Calculated properties

r2SCAN+D3(BJ) predicts that the (001) surface of MgB2C2 (Pnnm, orthorhombic) (film thickness 9.7 Å) has a γ_surf of 2.9 J m-2. r²SCAN predicts that ordered Hf2.75Ti0.25N4 (Pm, monoclinic) has a hole effective mass (harmonic mean over directions) of 0.653 m0. HSE06 gives a neutral N interstitial in MnPt7Ge2Bi2 (I4/mmm) (24-atom cell) a net spin magnetization integrated over the cell of 8.644 μB and a maximum local spin moment of 4.393 μB. TM predicts that a neutral Te vacancy in a sheet of WMoSe2Te2 (36-atom cell) (remark: doubtful) has an ionization potential (IP) of 5.1 eV. HSE06 gives a neutral iodine vacancy defect (Vac_I) in Rb2MnI6 (Fm-3m, cubic) (periodic cell with 36 atoms) a computed largest spacing between adjacent energy levels near the Fermi level of 2.107 eV, a net spin magnetization integrated over the cell of 15 μB and a maximum local spin moment of 4.341 μB. r²SCAN gives the (010) surface of Fe2CoPt3 (Cmmm, orthorhombic) (film thickness 17.0 Å) a vacuum work function of 4.9 eV. HSE06 gives a (11-20) film of BaGeAs (about 9 Å thick, with Al for the outermost As) a vacuum work function of 3.3 eV. r²SCAN predicts that gallium on the silicon site (Ga_Si) in FeAl6Si2 (P-62m, hexagonal) (site fraction 1/6) has a lattice parameter along the a axis of 6.685 Å, a c-axis lattice parameter of 3.538 Å, an average distance from the impurity site to the 9 nearest atoms of 2.714 Å and a change in cell volume per atom of 0.529 %.